DFT results

Task: estimate the r²SCAN result for the (321) surface of Ag3Sn3Ge2P6 (space group I-43m) (remark: perhaps lowered by a distortion).
Answer: surface energy 0.81 J/m²

Task: estimate the r²SCAN result for the (101) surface of ErZn12 (space group I4/mmm).
Answer: surface energy 1.08 J/m²

Q: What does r²SCAN give for the (211) face of Cu3Au-type Ir3Hf?
A: The surface energy is 3.05 J/m².

Q: What does r²SCAN give for the (110) face of CuZr2Mg (space group #99)?
A: The surface energy is 1.59 J/m².

Q: What does r²SCAN give for the (141) surface of W2Mo3Si3 (space group Ibam)?
A: The surface energy is 2.59 J/m².

Task: estimate the GGA-PBEsol result for the (001) face of CuHfGe (space group #139).
Answer: surface energy 1.84 J/m²

Q: What does r²SCAN give for the (112) face of Pt3Pd (space group #139)?
A: The surface energy is 1.66 J/m².

Q: What does r²SCAN give for the (10-10) face of Pd3MnGe2 (space group #189)?
A: The surface energy is 1.40 J/m².

Task: estimate the r²SCAN result for the (010) face of Zn5Ti2Ge (space group #55).
Answer: surface energy 1.83 J/m²

Q: What does r2SCAN+rVV10 give for the (10-10) face of GaY2Se (space group #194)?
A: The surface energy is 0.73 J/m².

Q: What does RPBE give for the (0001) face of SnCuAsTe (space group #160)?
A: The surface energy is 0.15 J/m².

Task: estimate the r²SCAN result for the (11-23) face of GaInMgO4 (space group #160).
Answer: surface energy 1.58 J/m²